First-principles data

compound, space group, case, functional, remark, "bond distance r_Ni–Al (bond with the largest elongation, ε_tensile = 30%) [Å]", "bond distance r_Ni–Al (bond with the largest elongation, ε_tensile = 32.5%) [Å]"
NiAl, "Pm-3m, #221", "[111] tensile test at a constant confining pressure of 4 GPa, other stresses relaxed, stress and strain measured from the hydrostatically compressed state", r²SCAN, past the first instability in r2SCAN, 3.198, 3.259